- HfTi2RuO8 (Pmmm, orthorhombic), vanadium on the Ti site (site 2 of 2), on 1 of 6 sublattice sites: r²SCAN+rVV10 (remark: not the ground state) density of states within about 0.4 eV of the Fermi level 0.144 states/eV per atom, spin polarisation near the Fermi level -59.25 %, net spin moment of the cell 7 μB, largest spin moment on one atom 1.254 μB
- CaScNi2Al4 (Amm2, orthorhombic): r²SCAN density of states within about 0.4 eV of the Fermi level 0.457 states/eV per atom
- Mo2Co2Ni3Si8 (R3m, rhombohedral), As on the Si site (site 6 of 8), on 1 of 24 sublattice sites: optB88-vdW density of states within about 0.4 eV of the Fermi level 0.465 states/eV per atom
- W3ReS4Se4 (Pmm2, orthorhombic): vdW-DF-C09 density of states within about 0.4 eV of the Fermi level 0.231 states/eV per atom